First-principles data

single gas-phase pair of neutral Ne and As atoms, lowest electronic state found, relative to the separate atoms by scalar-relativistic r²SCAN (remark: not checked against measurements) => interatomic potential at 1 Å 51.31 eV, interatomic potential at 1.1 Å 31.86 eV, interatomic potential at 1.2 Å 20.38 eV, interatomic potential at 1.3 Å 13.48 eV, interatomic potential at 1.4 Å 9.239 eV, interatomic potential at 1.5 Å 6.582 eV
single gas-phase pair of neutral He and Se atoms, lowest electronic state found, relative to the separate atoms by scalar-relativistic CCSD(T) (remark: not checked against measurements) => interatomic potential at 0.3 Å 568.4 eV, interatomic potential at 0.35 Å 397.3 eV, interatomic potential at 0.4 Å 289.9 eV, interatomic potential at 0.45 Å 217.4 eV, interatomic potential at 0.5 Å 165.2 eV, interatomic potential at 0.6 Å 96.13 eV
an isolated pair of neutral Be and Au atoms, lowest electronic state found, relative to the separate atoms by scalar-relativistic PBE0 (remark: not checked against measurements) => interatomic potential at 1 Å 40.42 eV, interatomic potential at 1.1 Å 24.63 eV, interatomic potential at 1.2 Å 14.75 eV, interatomic potential at 1.3 Å 8.420 eV, interatomic potential at 1.4 Å 4.309 eV, interatomic potential at 1.5 Å 1.626 eV
single gas-phase pair of neutral Nb and Sb atoms, lowest electronic state found, relative to the separate atoms by scalar-relativistic r²SCAN (remark: not checked against measurements) => interatomic potential at 0.35 Å 8269.2 eV, interatomic potential at 0.4 Å 5670.7 eV, interatomic potential at 0.45 Å 4054.9 eV, interatomic potential at 0.5 Å 3008.2 eV, interatomic potential at 0.6 Å 1735.9 eV, interatomic potential at 0.7 Å 1016.2 eV
an isolated pair of neutral Hf and Pt atoms, lowest electronic state found, relative to the separate atoms by scalar-relativistic ωB97M-V (remark: not checked against measurements) => interatomic potential at 0.45 Å 7425.6 eV, interatomic potential at 0.5 Å 5222.2 eV, interatomic potential at 0.6 Å 2637.6 eV, interatomic potential at 0.7 Å 1432.8 eV, interatomic potential at 0.8 Å 813.0 eV, interatomic potential at 0.9 Å 473.9 eV
single gas-phase pair of neutral Al and Cl atoms, lowest electronic state found, relative to the separate atoms by scalar-relativistic r²SCAN (remark: not checked against measurements) => interatomic potential at 0.4 Å 1081.1 eV, interatomic potential at 0.45 Å 798.3 eV, interatomic potential at 0.5 Å 588.1 eV, interatomic potential at 0.6 Å 336.7 eV, interatomic potential at 0.7 Å 206.7 eV, interatomic potential at 0.8 Å 134.5 eV
single gas-phase pair of neutral Cl and Ar atoms, lowest electronic state found, relative to the separate atoms by scalar-relativistic r²SCAN (remark: not checked against measurements) => interatomic potential at 1 Å 86.15 eV, interatomic potential at 1.1 Å 55.61 eV, interatomic potential at 1.2 Å 36.73 eV, interatomic potential at 1.3 Å 25.11 eV, interatomic potential at 1.4 Å 17.99 eV, interatomic potential at 1.5 Å 12.80 eV
single gas-phase pair of neutral Mg and Al atoms, lowest electronic state found, relative to the separate atoms by scalar-relativistic LDA (remark: not checked against measurements) => interatomic potential at 0.8 Å 98.86 eV, interatomic potential at 0.9 Å 62.74 eV, interatomic potential at 1 Å 41.90 eV, interatomic potential at 1.1 Å 29.32 eV, interatomic potential at 1.2 Å 21.30 eV, interatomic potential at 1.3 Å 15.84 eV
single gas-phase pair of neutral K and Ti atoms, lowest electronic state found, relative to the separate atoms by scalar-relativistic r²SCAN (remark: not checked against measurements; r2SCAN's free Ti atom has a configuration that isn't the lowest in CCSD(T)) => interatomic potential at 1.4 Å 18.21 eV, interatomic potential at 1.5 Å 12.36 eV, interatomic potential at 1.6 Å 8.339 eV, interatomic potential at 1.8 Å 3.786 eV, interatomic potential at 2 Å 1.745 eV, interatomic potential at 2.2 Å 0.771 eV
single gas-phase pair of neutral Zn and Rh atoms, lowest electronic state found, relative to the separate atoms by scalar-relativistic CCSD(T) (remark: not checked against measurements) => interatomic potential at 1.3 Å 34.98 eV, interatomic potential at 1.4 Å 21.84 eV, interatomic potential at 1.5 Å 13.48 eV, interatomic potential at 1.6 Å 8.128 eV, interatomic potential at 1.8 Å 2.150 eV, interatomic potential at 2 Å -0.177 eV
single gas-phase pair of neutral Mn and Xe atoms, lowest electronic state found, relative to the separate atoms by scalar-relativistic LDA (remark: not checked against measurements) => interatomic potential at 0.7 Å 650.0 eV, interatomic potential at 0.8 Å 405.0 eV, interatomic potential at 0.9 Å 259.8 eV, interatomic potential at 1 Å 166.3 eV, interatomic potential at 1.1 Å 107.4 eV, interatomic potential at 1.2 Å 71.92 eV
single gas-phase pair of neutral Nb and Ir atoms, lowest electronic state found, relative to the separate atoms by scalar-relativistic CCSD(T) (remark: not checked against measurements; lacks spin-orbit coupling, which matters here; less sure, as one determinant describes the pair poorly) => interatomic potential at 2 Å -5.457 eV
single gas-phase pair of neutral Sc and W atoms, lowest electronic state found, relative to the separate atoms by scalar-relativistic PBE0 (remark: not checked against measurements) => interatomic potential at 0.3 Å 8775.5 eV, interatomic potential at 0.35 Å 5854.8 eV, interatomic potential at 0.4 Å 4007.6 eV, interatomic potential at 0.45 Å 2798.6 eV, interatomic potential at 0.5 Å 2004.0 eV, interatomic potential at 0.6 Å 1098.5 eV
an isolated pair of neutral B and P atoms, lowest electronic state found, relative to the separate atoms by scalar-relativistic ωB97M-V (remark: not checked against measurements) => interatomic potential at 0.7 Å 81.97 eV, interatomic potential at 0.8 Å 53.32 eV, interatomic potential at 0.9 Å 34.53 eV, interatomic potential at 1 Å 21.14 eV, interatomic potential at 1.1 Å 11.65 eV, interatomic potential at 1.2 Å 5.267 eV
single gas-phase pair of neutral Cl and K atoms, lowest electronic state found, relative to the separate atoms by scalar-relativistic ωB97M-V (remark: not checked against measurements) => interatomic potential at 0.45 Å 1020.0 eV, interatomic potential at 0.5 Å 770.6 eV, interatomic potential at 0.6 Å 473.3 eV, interatomic potential at 0.7 Å 313.2 eV, interatomic potential at 0.8 Å 208.0 eV, interatomic potential at 0.9 Å 135.3 eV
an isolated pair of neutral Al and W atoms, lowest electronic state found, relative to the separate atoms by scalar-relativistic CCSD(T) (remark: not checked against measurements) => interatomic potential at 0.25 Å 9075.9 eV, interatomic potential at 0.3 Å 5762.7 eV, interatomic potential at 0.6 Å 757.9 eV, interatomic potential at 0.7 Å 445.2 eV, interatomic potential at 0.8 Å 278.6 eV
an isolated pair of neutral K and Sb atoms, lowest electronic state found, relative to the separate atoms by scalar-relativistic ωB97M-V (remark: not checked against measurements) => interatomic potential at 0.25 Å 10034.7 eV, interatomic potential at 0.3 Å 6633.0 eV, interatomic potential at 0.35 Å 4476.6 eV, interatomic potential at 0.4 Å 3146.7 eV, interatomic potential at 0.45 Å 2288.8 eV, interatomic potential at 0.5 Å 1716.3 eV
an isolated pair of neutral Sc and Ba atoms, lowest electronic state found, relative to the separate atoms by scalar-relativistic ωB97M-V (remark: not checked against measurements) => interatomic potential at 1.2 Å 84.68 eV, interatomic potential at 1.3 Å 58.79 eV, interatomic potential at 1.4 Å 41.54 eV, interatomic potential at 1.5 Å 29.01 eV, interatomic potential at 1.6 Å 20.32 eV, interatomic potential at 1.8 Å 9.909 eV
single gas-phase pair of neutral Ne and Sc atoms, lowest electronic state found, relative to the separate atoms by scalar-relativistic MP2 (remark: not checked against measurements) => interatomic potential at 0.125 Å 10498.9 eV, interatomic potential at 0.15 Å 7673.3 eV, interatomic potential at 0.2 Å 4433.4 eV, interatomic potential at 0.25 Å 2770.3 eV, interatomic potential at 0.3 Å 1852.7 eV, interatomic potential at 0.35 Å 1313.3 eV
single gas-phase pair of neutral Mg and K atoms, lowest electronic state found, relative to the separate atoms by scalar-relativistic r²SCAN (remark: not checked against measurements) => interatomic potential at 2.6 Å 0.987 eV, interatomic potential at 2.8 Å 0.514 eV, interatomic potential at 3 Å 0.199 eV, interatomic potential at 3.25 Å -0.035 eV, interatomic potential at 3.5 Å -0.151 eV
single gas-phase pair of neutral Ar and Ga atoms, lowest electronic state found, relative to the separate atoms by scalar-relativistic LDA (remark: not checked against measurements) => interatomic potential at 1.8 Å 3.770 eV, interatomic potential at 2 Å 1.718 eV, interatomic potential at 2.2 Å 0.725 eV, interatomic potential at 2.4 Å 0.243 eV, interatomic potential at 2.6 Å 0.019 eV, interatomic potential at 2.8 Å -0.073 eV
single gas-phase pair of neutral Ca and Se atoms, lowest electronic state found, relative to the separate atoms by scalar-relativistic Hartree-Fock (remark: not checked against measurements) => interatomic potential at 0.25 Å 7505.9 eV, interatomic potential at 0.3 Å 4883.0 eV, interatomic potential at 0.35 Å 3365.4 eV, interatomic potential at 0.4 Å 2424.2 eV, interatomic potential at 0.45 Å 1736.1 eV, interatomic potential at 0.5 Å 1247.2 eV
single gas-phase pair of neutral Cl and Ca atoms, lowest electronic state found, relative to the separate atoms by scalar-relativistic LDA (remark: not checked against measurements) => interatomic potential at 1 Å 80.93 eV, interatomic potential at 1.1 Å 53.16 eV, interatomic potential at 1.2 Å 36.16 eV, interatomic potential at 1.3 Å 24.84 eV, interatomic potential at 1.4 Å 15.85 eV, interatomic potential at 1.5 Å 9.385 eV
single gas-phase pair of neutral Sb and Pb atoms, lowest electronic state found, relative to the separate atoms by scalar-relativistic r²SCAN (remark: not checked against measurements) => interatomic potential at 0.4 Å 8992.9 eV, interatomic potential at 0.45 Å 6317.2 eV, interatomic potential at 0.5 Å 4596.8 eV, interatomic potential at 0.6 Å 2595.2 eV, interatomic potential at 0.7 Å 1511.6 eV, interatomic potential at 0.8 Å 916.1 eV
single gas-phase pair of neutral Rh and Cd atoms, lowest electronic state found, relative to the separate atoms by scalar-relativistic Hartree-Fock (remark: not checked against measurements) => interatomic potential at 2.4 Å 0.670 eV
Zn–Zn pair (neutral atoms, isolated), lowest electronic state found, relative to the separate atoms by scalar-relativistic ωB97M-V (remark: not checked against measurements) => interatomic potential at 0.25 Å 9306.3 eV, interatomic potential at 0.3 Å 6079.2 eV, interatomic potential at 0.35 Å 4109.3 eV, interatomic potential at 0.4 Å 2765.2 eV, interatomic potential at 0.45 Å 1922.0 eV, interatomic potential at 0.5 Å 1383.1 eV
single gas-phase pair of neutral O and Tl atoms, lowest electronic state found, relative to the separate atoms by scalar-relativistic MP2 (remark: not checked against measurements) => interatomic potential at 0.5 Å 1016.2 eV, interatomic potential at 0.6 Å 564.1 eV, interatomic potential at 0.7 Å 326.7 eV
single gas-phase pair of neutral Cl and Pb atoms, lowest electronic state found, relative to the separate atoms by scalar-relativistic PBE0 (remark: not checked against measurements; lacks spin-orbit coupling, which matters here) => interatomic potential at 1 Å 166.6 eV, interatomic potential at 1.1 Å 110.3 eV, interatomic potential at 1.2 Å 73.71 eV, interatomic potential at 1.3 Å 49.03 eV, interatomic potential at 1.4 Å 32.04 eV, interatomic potential at 1.5 Å 20.27 eV
Sb–Sb pair (neutral atoms, isolated), lowest electronic state found, relative to the separate atoms by scalar-relativistic r²SCAN (remark: not checked against measurements) => interatomic potential at 0.8 Å 747.0 eV, interatomic potential at 0.9 Å 477.2 eV, interatomic potential at 1 Å 302.7 eV, interatomic potential at 1.1 Å 193.3 eV, interatomic potential at 1.2 Å 125.1 eV, interatomic potential at 1.3 Å 82.04 eV
single gas-phase pair of neutral K and Pb atoms, lowest electronic state found, relative to the separate atoms by scalar-relativistic ωB97M-V (remark: not checked against measurements) => interatomic potential at 0.3 Å 8956.6 eV, interatomic potential at 0.35 Å 6041.2 eV, interatomic potential at 0.4 Å 4185.2 eV, interatomic potential at 0.45 Å 2974.8 eV, interatomic potential at 0.5 Å 2176.0 eV, interatomic potential at 0.6 Å 1244.7 eV
single gas-phase pair of neutral Cd and Te atoms, lowest electronic state found, relative to the separate atoms by scalar-relativistic ωB97M-V (remark: not checked against measurements) => interatomic potential at 0.8 Å 707.4 eV, interatomic potential at 0.9 Å 452.8 eV, interatomic potential at 1 Å 288.0 eV, interatomic potential at 1.1 Å 182.7 eV, interatomic potential at 1.2 Å 116.6 eV, interatomic potential at 1.3 Å 75.07 eV
single gas-phase pair of neutral B and Ar atoms, lowest electronic state found, relative to the separate atoms by scalar-relativistic LDA (remark: not checked against measurements) => interatomic potential at 0.3 Å 959.7 eV, interatomic potential at 0.35 Å 667.1 eV, interatomic potential at 0.4 Å 478.3 eV, interatomic potential at 0.45 Å 353.9 eV, interatomic potential at 0.5 Å 270.3 eV, interatomic potential at 0.6 Å 170.2 eV